Calculated properties

Crystal, Space group, Theory, Size of the spin polarisation at Fermi level [%]
Sc5Si2Te2, No. 64, DFT-r2SCAN, 7